Within MVS, the point defect Sn_Ta (q = 0) in trigonal TaSnSSe₃ [#156] (24-atom supercell) is found to have an average DOS within approximately ±0.4 eV of the Fermi level of 0.211 states/eV per atom.
Within LDA, a neutral Al vacancy in CaAlF6 [Fm-3m] (32-atom cell) is found to have an average DOS within approximately ±0.4 eV of the Fermi level of 1.345 states/eV per atom.